Calculated properties

r2SCAN gives an H atom (neighbours Zn at 1.79 Å (which has 3 O), In at 1.96 Å (4 O), In at 2.42 Å (5 O); nearest O at 2.84 and 2.85 Å) at an O vacancy holding two H (charge +1; as two H on metals; the missing O was bonded to 3 In and 1 Zn; nearest metals In at 2.0 Å, Zn at 2.1 Å, In at 2.3 Å, In at 2.5 Å and Zn at 3.6 Å) in amorphous In-Ga-Zn-O (In:Ga:Zn = 2:1:2) (remark: a learned potential made the glass; the structure isn't a minimum in HSE06; this form is never the stable one in HSE06) a local s spin magnetization inside the PAW sphere of 0.022 electrons. r2SCAN predicts that a Zn atom (neighbours O at 1.93, 1.96, 2.03 and 2.17 Å; nearest metal Zn at 3.02 Å; 4.6 Å from the defect) at an O vacancy (charge +1; the missing O was bonded to 4 Zn; nearest metals Zn at 1.8 Å, Zn at 2.0 Å, Zn at 2.1 Å, Ga at 2.9 Å and Zn at 3.0 Å) in a-GaZnO (Ga:Zn = 1:2) (remark: a learned potential made the glass; this form is never the stable one in HSE06) has a local s spin magnetization inside the PAW sphere of 0.003 electrons, a l = 1 projected spin population in the atom's PAW augmentation sphere of 0.002 electrons and a local d spin magnetization in the PAW sphere of 0.002 electrons.